We ran LAK with a full core hole on r2SCAN geometries on an O atom (neighbours Ga at 1.80 Å (which has 4 O), Zn at 1.93 Å (4 O), In at 2.25 Å (6 O)) in a-InGaZnO4 (cooling rate 270 K/ps) (quenched, defect-free, sample ID 4, 1 eV broadening applied, energy calibrant: measured ZnO peak) (remark: such values missed their lab check; a learned potential made the glass) and found that its X-ray absorption onset E_onset at the O K edge (0.25 Mb criterion) is 531.31 eV, its E_centroid (O K-edge XAS, 528–548 eV) is 538.57 eV, its E_peak (O K-edge XAS, peak 1 of 2) is 533.0 eV and its position of the 2nd of 2 oxygen K-edge absorption peaks is 537.5 eV.